First-principles data

## Si(100)-(2×1), with one NH2 and one H on each dimer, and every NH2 on the same side of the row, band of the bend of SiH bonded to three Si (4 modes per cell) at the reacting site before the step N-H* + MoO2Cl2 → N-MoO2Cl* + HCl, 1.2 nm² cell
rev-vdW-DF2 results
remark: not checked against measurements
absolute IR intensity A per cell (E-field perpendicular to the surface): 0.9 km/mol

## α-cristobalite SiO2(101) surface with 4.9 single silanol groups per nm², band of the antisymmetric Si-C stretch of CH3 bonded to Si (mixed with the rock of CH3 bonded to Si; one mode per cell) at the reacting site before the step O-SiMe3* + ZnEt2 → O-ZnEt* + SiMe3Et (earlier: SiMe3(NMe2) binds at O-H and loses NMe2 as HNMe2), 1.6 nm² cell
rev-vdW-DF2 results
remark: not checked against measurements; less sure, as it couples to atoms that were held
absolute IR intensity A per cell (E-field perpendicular to the surface): 0.1 km/mol

## amorphous InGaZnO4 with 6.9 OH per nm², band of the rock of CH3 bonded to C (mixed with the C-C stretch of CH3 bonded to C; the lower in wavenumber of 2 such; one mode per cell) at the reacting site before the step O-H* + O-SiH2(NEt2)* → (O)2SiH2* + HNEt2 (earlier: SiH2(NEt2)2 binds at O-H and loses NEt2 as HNEt2), 1.2 nm² cell
rev-vdW-DF2 results
remark: not checked against measurements; one small patch, and a learned potential made the glass
absolute IR intensity A per cell (E-field perpendicular to the surface): 0.3 km/mol

## pristine Ir(111), band of the Ir-O stretch of O bonded to Ir and Mo (one mode per cell) at the reacting site after the step MoO2Cl* → MoO2* + Cl* (earlier: MoO2Cl2 dissociates at its bond to Cl), 1.0 nm² cell
rev-vdW-DF2 results
remark: not checked against measurements; the product may have lower forms
absolute IR intensity A per cell (E-field perpendicular to the surface): 5.5 km/mol

## β-Si3N4(0001) with NH2 and NH coverages of 6.0 and 6.0 nm⁻², band of the C-C stretch of CH bonded to two C (mixed with the bend of CH bonded to two C; the 2nd highest in wavenumber of 3 such; one mode per cell) at the reacting site after the step N-H* + SiPh(OMe)3 → N-SiPh(OMe)2* + MeOH, 1.5 nm² cell
rev-vdW-DF2 results
remark: not checked against measurements; the product may have lower forms
absolute IR intensity A per cell (E-field perpendicular to the surface): 0.3 km/mol

## hydroxylated monoclinic HfO2(-111), with 2.3 terminal OH and 2.3 bridging OH per nm², band of the Ta-O stretch of O bonded to Hf and Ta (one mode per cell) at the reacting site after the step O-H* + TaCl5 → O-TaCl4* + HCl, 1.3 nm² cell
rev-vdW-DF2 results
remark: not checked against measurements; the product may have lower forms
absolute IR intensity A per cell (E-field perpendicular to the surface): 26 km/mol

## pristine Ru(0001), band of the C-H stretch of CH bonded to two C and two Ru (2 modes per cell) at the reacting site after the step RuCp2 → C10H9Ru* + H* (RuCp2 dissociates at a C-H bond of a ring), 1.0 nm² cell
rev-vdW-DF2 results
remark: not checked against measurements; the product may have lower forms
absolute IR intensity A per cell (E-field perpendicular to the surface): 0.3 km/mol